Computed values

We ran PET-OMAD-S (machine-learned potential) on Mg3Zn4S3Se4 in Imm2 and found that its ΔHf is -0.97 eV/atom.

When CsTlTiF6 in P3m1, No. 156 is calculated with SCAN (remark: doubtful: it includes the strain energy of another functional's geometry), the ΔHf is -3.26 eV/atom.

We ran PET-OMat-S (machine-learned potential) on CoAl6 in Immm and found that its ΔHf is -0.11 eV/atom.

When CdB2H8 in P42nm is calculated with PET-OMat-S+D3(BJ) (machine-learned potential), the ΔHf is -0.02 eV/atom.